Simulation summary

According to MS0, V3Ru (Fm-3m) has an electronic density of states near the Fermi level (within about 0.4 eV) of 0.673 states/eV per atom.
According to DFT-r2SCAN, the (010) surface plane of NiPS (P21/c) (5.5 Å film) has an electron work function of 5.31 eV.
At the r2SCAN+rVV10 level, antimony on the titanium site (SbTi) in Rb2Cu2TiS4 (P42/mcm) (1 in 4) shows a substitution energy of 6.05 eV.
At the GAM level, Y2Zr2N3 (C2/m) shows an electronic density of states near the Fermi level (within about 0.2 eV) of 0.354 states/eV per atom.
According to MS0, MnFe2Ni2 (P4/mmm) has an electronic density of states near the Fermi level (within about 0.4 eV) of 0.680 states/eV per atom, a spin polarization ratio near the Fermi energy of -50.30 % and a maximum local spin moment of 3.634 μB.
According to HISS, Sn4Ge3 (P1) has an electronic density of states near the Fermi level (within about 0.4 eV) of 0.037 states/eV per atom.
At the DFT-HSE06 level, TiPd4 (I4/m) (remark: doubtful: it includes the strain energy of another functional's geometry) shows a formation energy per atom of -0.59 eV atom⁻¹.
At the DFT-r2SCAN level, silicon on the nitrogen site (SiN) (site 1 of 5) in Ga2Al2BN5 (Imm2) (10% Si) shows a lattice parameter a of 3.055 angstrom, a unit-cell parameter b of 3.053 angstrom, a lattice constant c of 22.91 angstrom, a ⟨d_NN⟩ (dopant site, 4-fold coordination) of 2.228 angstrom and a per-atom volume change ΔV/V_0 of 8.976 %.
According to DFT-HSE06, the (001) surface plane of LaSn (Cmcm) (13.2 Å film) has an electronic density of states near the Fermi level (within about 0.2 eV) of 0.484 states/eV per atom.
According to HSEsol, the (11-20) surface plane of Cd4HgSe5 (R3m) (6.5 Å film) has a calculated smallest direct gap of 2.028 eV.
According to DFT-r2SCAN, manganese on the arsenic site (MnAs) in β-arsenic telluride (R-3m) (1 in 14) has a cell spin magnetic moment of 4 μB and a maximum local spin moment of 4.176 μB.
According to DFT-r2SCAN, the (10-11) surface plane of Y4Rh2Au (R-3m) (8.2 Å film) has an electron work function of 2.73 eV.
According to PET-MAD-S 1.6 (machine-learned potential), Ca4PoTe3 (Pm-3m) has a compression modulus of 40 GPa.
According to HSE03, Ta3Ge2 (P4/mbm) has a calculated electronic band gap of 0.00 eV.
At the DFT-PBEsol level, bismuth on the tin site (BiSn) in Au4Sn3 (I-43d) (1 in 12) shows a substitution energy of 0.26 eV.
According to DFT-r2SCAN, Pb3CdSeTe3 (Amm2) has a calculated smallest direct gap of 1.010 eV.
At the DFT-HSE06 level, the (001) surface plane of CaO2 (calcium peroxide) (Immm) (9.1 Å film) shows a calculated electronic band gap of 4.05 eV.
At the DFT-HSE06 level, NbW3Ni4Ge4 (Pm) shows a mean atomic volume of 13.5 Å^3/atom.
At the DFT-r2SCAN level, neutral antisite rhodium on the palladium sublattice (RhPd) in RuRh5Pd2 (I4/mmm) (32-atom cell) shows an electronic density of states near the Fermi level (within about 0.4 eV) of 1.258 states/eV per atom.
At the PET-OMat-S (machine-learned potential) level, ScNi2Ge3 (I4/mmm) shows a lowest optical-branch frequency at the BZ center (negative for an imaginary mode) of 50.49 cm⁻¹.
At the vdW-DF3-opt2 level, a 2D slab of InAsS3 shows an electron affinity of 4.99 eV.
At the PBEsol+DMFT level, 4H-barium ruthenate shows a largest screened d-shell local moment in the paramagnetic phase of 0.747 μB and a max. d-shell μ_inst of 1.688 μB.
At the DFT-HSE06 level, neutral antisite tantalum on the ruthenium sublattice (TaRu) (site 3 of 3) in Ta5NbW3Ru3 (Pm) (24-atom cell, from the pure elements) (remark: doubtful: it includes the strain energy of another functional's geometry) shows an E_f of 1.45 eV.
According to AM05, scheelite-type sodium perrhenate has a mean atomic volume of 14.7 Å^3/atom.